{"compound": "melt-quenched amorphous InGaZnO₄ (quench rate 270 K/ps)", "system": "Ga atom (bonded to 4 O; 3.49 Å from the defect) at interstitial H (charge -1; as a hydroxyl; nearest metals Zn at 2.6 Å, In at 2.6 Å, In at 2.7 Å, Ga at 3.0 Å and In at 3.4 Å)", "method": "r2SCAN", "remark": "such values missed their lab check; a learned potential made the glass; metals trap two of the electrons, and in HSE06 such forms are almost never as stable as charge +1", "nuclear quadrupole coupling constant C_Q of ⁷¹Ga [MHz]": 19.8, "quadrupolar asymmetry": 0.56}